{"compound": "wurtzite AlN co-doped with Li (8.33% of cation sites) and Ta (8.33% of cation sites)", "system": "no applied stress, one SQS realization with cell contents Al₄₀Li₄Ta₄N₄₈", "method": "r²SCAN", "remark": "the same calculation in r2SCAN+rVV10 missed its lab check", "ε_xx^∞ (x ⊥ c)": 4.69, "ε_zz^∞ (z ∥ c)": 5.11}
{"compound": "alpha-cristobalite SiO₂ (101) surface, single silanol coverage 4.9 /nm²", "system": "reaction O-H* + Hf(MeCp)2Me(OMe) → O-Hf(MeCp)2(OMe)* + CH4 (first ligand exchange), periodic surface cell, 1.63 nm²", "method": "HSE06-D3(BJ)//r²SCAN+rVV10", "remark": "r2SCAN+rVV10 missed its lab check on barriers; a higher saddle may lie on the way", "activation barrier relative to the adsorbed state [eV]": 1.10, "apparent activation energy (TS relative to the separated reactants) [eV]": -0.19, "activation energy of the reverse reaction starting from the adsorbed products [eV]": 2.48, "overall energy barrier including desorption (largest rise from any state to a later one) [eV]": 1.10}
{"compound": "gaseous In(O2CH)", "system": "name: (formato)indium", "method": "ωB97M-V//ωB97X-D3(BJ)", "remark": "not checked against measurements", "ionisation energy (vertical) [eV]": 9.26, "IE_ad [eV]": 9.09, "vertical electron affinity (VEA) [eV]": 0.21, "AEA [eV]": 0.28, "anion vertical detachment energy [eV]": 0.44}
{"compound": "Mo(PF₃)₄ surface species on an MoSi₂(112) slab (tetragonal, Si-terminated)", "method": "optB88-vdW//rev-vdW-DF2", "remark": "the same calculation in rev-vdW-DF2 missed its lab check; the surface itself rearranges", "ΔE_form (ref. Mo(s), HF(g), PH₃(g), H₂(g)) [eV]": -9.33}
{"compound": "HfO₂ in the antipolar Pbca structure with a cation-site Sn doping level of 25%", "system": "no applied stress, one SQS realization with cell contents Hf₂₄Sn₈O₆₄", "method": "r²SCAN+rVV10", "ECN of Sn": 6.8, "d_mean(Sn), bond length [Å]": 2.129, "ECN of Hf": 6.9, "d_mean(Hf), bond length [Å]": 2.134, "ECN of O": 3.5, "d_mean(O), bond length [Å]": 2.131}
{"compound": "ZnInGaO₄", "space_group": "No. 160", "system": "As-on-In substitution (As_In), 1 × 10²⁰ neutral defects per cm³, ordered configuration, averaged over crystal directions", "method": "r²SCAN + T-matrix and Boltzmann transport", "remark": "this method missed its lab check; the real, disordered material conducts heat much less well", "lattice thermal conductivity κ_L at 300 K in the mass-only approximation for defect scattering [W/(m K)]": 24.2, "lattice thermal conductivity κ_L at 300 K including only the force-constant perturbation of the defect [W/(m K)]": 20.5}
{"compound": "Cl-terminated Si₀.₅Ge₀.₅(100)-(2×1) (one Cl per dimer atom)", "system": "Ge2H6 adsorbed, simulation cell cross-section 1.22 nm²", "method": "r²SCAN+rVV10", "remark": "not checked against measurements; a lower, reacted state exists; one random arrangement of the alloy", "molecular adsorption energy (negative if bound) [eV]": -0.25}
{"compound": "α-Si3N4", "space_group": "P31c", "system": "Sb on Si's site, on the 6c site with 4 N neighbours at a mean 1.74 Å, in the growth that favours it most, with chemical potentials relative to the elements of 0 eV for Sb and -1.6 eV for Si", "method": "r²SCAN with HSE06 band edges", "remark": "an unsure finite-size correction; not checked against measurements", "defect formation energy of the -3 charge state for E_F at the valence band edge [eV]": 19.30}
{"compound": "hydroxyl-covered (0001) face of alpha-Al₂O₃ bearing 15.3 bridged OH groups per square nanometre", "system": "F atom (bonded to B; accepting 2 H bonds from O; one of 3 alike) of intact adsorbed BF3, θ = 0.73 nm⁻²", "method": "r²SCAN ΔSCF on r²SCAN+rVV10 geometries", "remark": "not checked against measurements", "F 1s core-level shift with respect to B-bound F in gaseous BF₃ [eV]": -4.22, "initial-state component of the F 1s binding energy shift with respect to F bound to B in gaseous BF₃ [eV]": -2.66, "final-state contribution to the F 1s core-level shift relative to F bonded to B in gas-phase BF₃ [eV]": -1.56}
{"compound": "amorphous Ta₂O₅ surface bearing 4.7 OH groups per nm²", "system": "acetylacetone (enol) adsorbed, 1.27 nm² slab cell, gas phase at 10 Pa", "method": "transition-state theory on HSE06-D3(BJ)//r²SCAN+rVV10", "remark": "not checked against measurements; one patch of a glass that a learned potential made; the slab has a lower form", "log10 of the equilibrium fractional coverage by the intact molecule at 250 °C, ignoring reactions": -1.5}
{"compound": "amorphous In-Ga oxide (In:Ga = 2:1)", "system": "Ga atom (bonded to 4 O; 2.31 Å from the defect) at interstitial H (charge +1; as a hydroxyl; nearest metals Ga at 2.3 Å, Ga at 2.5 Å, In at 2.7 Å, In at 3.1 Å and In at 3.3 Å)", "method": "r²SCAN", "remark": "not checked against measurements; a learned potential made the glass; includes a lasting rearrangement of the glass; without the cell's charged background, about 0.2 eV higher per unit of positive charge; with the core hole its sign may differ", "initial-state ΔBE(Ga 1s) vs. the Ga mean in the defect-free film [eV]": -0.14, "Ga 1s BE shift (initial state only, same atom, defective minus pristine) [eV]": -0.14}
{"compound": "monoclinic HfO2", "space_group": "P21/c", "system": "interstitial N, charge -1, at a 3-fold site of O, C1 symmetry", "method": "r²SCAN", "remark": "the structure may be metastable in r2SCAN", "N–O bond length at the defect [Å]": 1.505, "net μ_spin [Bohr magnetons]": 0}
{"compound": "P42/nmc tetragonal HfO₂, Sc on 18.8% of cation sites, compensating O vacancies on 4.69% of O sites", "system": "no applied stress, one SQS realization with cell contents Hf₂₆Sc₆O₆₁", "method": "HSE06", "remark": "not checked against measurements; the tetragonal cell is distorted, and is tetragonal only on average; nearer to cubic than to tetragonal", "shortest pseudocubic lattice parameter [Å]": 5.074, "intermediate-length cell edge in the pseudocubic setting [Å]": 5.079, "longest pseudocubic lattice constant [Å]": 5.094}
{"compound": "gas-phase dissociative electron attachment e⁻ + FeCpH(CO) → FeCpH⁻ + CO", "method": "ωB97M-V//ωB97X-D3(BJ)", "remark": "not checked against measurements; far from the other functionals", "thermochemical threshold E_th(0 K) [eV]": -0.13}
{"compound": "the reaction Mo(CH2CHCH2)Cp(CO)2(g) + 9 O2(g) → Mo(s) + 10 CO2(g) + 5 H2(g)", "method": "r²SCAN+rVV10//rev-vdW-DF2", "remark": "this method missed its lab check, putting depositions too far uphill", "electronic contribution to the reaction energy [eV]": -35.57, "free energy of reaction, ΔG_r, at 200 °C and a partial pressure of 1 bar for each gas [eV]": -38.73, "free energy of reaction, ΔG_r, at 300 °C and a partial pressure of 1 bar for each gas [eV]": -39.26, "free energy of reaction, ΔG_r, at 400 °C and a partial pressure of 1 bar for each gas [eV]": -39.80}
{"compound": "gas-phase dissociative electron attachment e⁻ + Ni(EtCp)(OH) → Ni(OH)⁻ + EtCp", "method": "ωB97M-V//ωB97X-D3(BJ)", "remark": "not checked against measurements; a ground state's spin is unsure", "thermochemical threshold E_th(0 K) [eV]": 2.42}
{"compound": "interstitial O₂ in a-InGaZnO with In:Ga:Zn = 2:1:1", "system": "charge 0, as a triplet O2 molecule, with O bonded to no metal, and O bonded to Zn at 2.49 Å", "method": "r²SCAN", "remark": "a learned potential made the glass", "internuclear separation of the bonded O–O pair [Å]": 1.217, "ω_max of the defect (harmonic, host fixed) [cm⁻¹]": 1496, "average Bader charge of those O atoms [e]": -0.08}
{"compound": "gaseous Sn(SH)4", "system": "name: tetrakis(sulfanyl)tin", "method": "ωB97X-D3(BJ)", "center–ligand internuclear distance R(Sn–S) [Å]": 2.369, "smallest S–Sn–S bond angle [°]": 103, "θ_max(S–Sn–S) [°]": 113}
{"compound": "free pair of neutral potassium and cadmium atoms", "system": "lowest-lying state found, central collision (b = 0), energy in the centre-of-mass frame", "method": "scalar-relativistic PBE0", "remark": "not checked against measurements", "r_min at 1 eV [Å]": 2.580, "r_min at 3 eV [Å]": 2.192, "r_min at 10 eV [Å]": 1.747, "r_min at 30 eV [Å]": 1.409, "r_min at 100 eV [Å]": 1.080, "r_min at 300 eV [Å]": 0.822}
{"compound": "gas-phase reaction PtCl2(tmeda) → PtCl(tmeda) + Cl", "system": "tmeda: tetramethylethylenediamine", "method": "a collision-limit estimate on PBE0-D3(BJ)", "remark": "not checked against measurements", "upper-bound log10 k(p→∞) at 200 °C, with k in s⁻¹": -25.0, "upper-bound log10 k(p→∞) at 300 °C, with k in s⁻¹": -17.5, "upper-bound log10 k(p→∞) at 400 °C, with k in s⁻¹": -12.2}
{"compound": "product complex of the gas-phase ligand exchange Ir(acac)(CO)2 + SiCl4 → IrCl(CO)2 + SiCl3OC(CH3)(CHC(CH3)(O))", "system": "singlet; acac: acetylacetonate", "method": "ωB97X-D3(BJ)", "Ir–O distance (bond broken in the reaction) [Å]": 3.47, "MBO of the Ir–O bond that breaks in the reaction": 0.00, "Si–Cl distance (bond broken in the reaction) [Å]": 2.53, "MBO of the Si–Cl bond that breaks in the reaction": 0.48, "distance between the Ir and Cl atoms that become bonded in the reaction [Å]": 2.36, "Mayer bond order of the Ir–Cl bond formed in the reaction": 0.54}
{"compound": "Sc3Ni4Ge4", "space_group": "Immm", "system": "r2SCAN structure, axes a < b < c", "method": "r²SCAN + SOC + Boltzmann transport with a constant mean free path", "remark": "the same calculation in r2SCAN missed its lab check", "low-field Hall coefficient R_0 for H ∥ a at T = 295 K [×10⁻¹⁰ m³/C]": 1.25, "low-field ordinary Hall constant at 295 K for a field applied along the b direction (positive if hole-like) [×10⁻¹⁰ m³/C]": 1.83, "low-field ordinary Hall coefficient R_H at 295 K for B ∥ c [×10⁻¹⁰ m³/C]": 0.787, "ordinary Hall effect (OHE) coefficient averaged over orientations at 295 K (weak field, negative for electrons) [×10⁻¹⁰ m³/C]": 1.29}
{"compound": "the reaction ZnCl* + H* → Zn* + HCl* on W(110)", "method": "harmonic transition-state theory on rev-vdW-DF2", "remark": "this method missed its lab check on barriers; no saddle was found on the path", "common logarithm of the rate constant of the forward reaction in s⁻¹ per site, at 200 °C and unit coverages": -7.8, "common logarithm of the rate constant of the forward reaction in s⁻¹ per site, at 300 °C and unit coverages": -3.6, "common logarithm of the rate constant of the forward reaction in s⁻¹ per site, at 400 °C and unit coverages": -0.6, "lg(k_rev/s⁻¹) at 300 °C, site-normalised, unit coverages": 11.6}
{"compound": "C", "space_group": "No. 227", "system": "Sc substitutional (Sc_C), defect charge -1, concentration 1e20 cm⁻³, carrier-phonon scattering not included", "method": "HSE06 (partly with r²SCAN force constants) + T-matrix and Boltzmann transport", "remark": "the same calculation in r2SCAN missed its lab check on dopants that give free carriers; may not be converged in the phonon mesh; from a small supercell, whose images affect the defect strongly", "phonon thermal conductivity at 300 K with mean free paths limited to 20 nm by boundary scattering [W/(m K)]": 61.2, "phonon thermal conductivity at 300 K with mean free paths limited to 100 nm by boundary scattering [W/(m K)]": 158, "phonon thermal conductivity at 300 K with mean free paths limited to 1000 nm by boundary scattering [W/(m K)]": 290}